Computed values

We ran r2SCAN+rVV10 on Ag3SbBr8 in R-3m and found that its D(E_F) with spin-orbit interaction is 0.86 per eV per atom. We ran r2SCAN+rVV10 on Hg2TeSe in I-42d and found that its D(E_F) with spin-orbit interaction is 0.00 per eV per atom. When Sr6NiIr in C2/m is calculated with r2SCAN+rVV10, the D(E_F) with spin-orbit interaction is 0.53 per eV per atom. When Ti2AsTe2 in R-3m is calculated with r2SCAN+rVV10, the D(E_F) with spin-orbit interaction is 0.46 per eV per atom. When TiIrSe4 in C2/m is calculated with r2SCAN+rVV10, the D(E_F) with spin-orbit interaction is 0.46 per eV per atom. When orthorhombic Ti3Sn is calculated with r2SCAN meta-GGA, the D(E_F) with spin-orbit interaction is 0.56 per eV per atom. When Ta2Ru in I4/mmm is calculated with r2SCAN meta-GGA, the D(E_F) with spin-orbit interaction is 0.71 per eV per atom and the binding energy per atom relative to free atoms (SOC included) is 7.39 eV/atom. We ran r2SCAN meta-GGA on hexagonal HfRuP and found that its D(E_F) with spin-orbit interaction is 0.68 per eV per atom and its binding energy per atom relative to free atoms (SOC included) is 6.31 eV/atom. We ran r2SCAN+rVV10 on GeSb3 in R-3m and found that its D(E_F) with spin-orbit interaction is 0.35 per eV per atom. When NiIrSe4 in C2/m is calculated with r2SCAN+rVV10, the D(E_F) with spin-orbit interaction is 0.35 per eV per atom. When Cu2Sb2Se5 in C2/m is calculated with r2SCAN+rVV10, the D(E_F) with spin-orbit interaction is 0.53 per eV per atom. We ran r2SCAN+rVV10 on CoPd2Te6 in C2/m and found that its D(E_F) with spin-orbit interaction is 0.34 per eV per atom. When PdSn4 in Ccce is calculated with r2SCAN meta-GGA, the D(E_F) with spin-orbit interaction is 0.31 per eV per atom. We ran r2SCAN+rVV10 on 1T-CrTe2 in P-3m1 and found that its D(E_F) with spin-orbit interaction is 0.44 per eV per atom. We ran r2SCAN meta-GGA on Ta2NbC3 in Immm and found that its D(E_F) with spin-orbit interaction is 0.31 per eV per atom and its binding energy per atom relative to free atoms (SOC included) is 8.04 eV/atom. When Hf2InN in P63/mmc is calculated with r2SCAN meta-GGA, the D(E_F) with spin-orbit interaction is 0.36 per eV per atom.